TM run on triclinic Al3AsIn3P5 (P1, No. 1), Si atom occupying an In lattice site (site 2 of 3), 1-in-6 replacement (remark: doubtful: it includes the strain energy of another functional's geometry) finished: substitution energy E_sub = 0.93 eV
DFT-PBEsol run on orthorhombic Ca2Ge3MgPt4 (C222, No. 21), Au atom occupying a Pt lattice site (site 2 of 3), 1-in-12 replacement finished: substitution energy E_sub = 0.91 eV